Simulation summary

Compound	Case	Theory	Remark	Stable charge state q at EF = EV (amorphous InGaZn4O7) [e]	q(EF = E_CBM), a-InGaZn4O7 [e]
an O vacancy with added H near the interface of amorphous HfO2 on amorphous InGaZn4O7	2.7 Å into the amorphous InGaZn4O7 from interface 1	HISS	one site in one model; shallow levels aren't counted; the passivant doesn't stay bonded at the defect; includes a wider rearrangement of the stack	3	1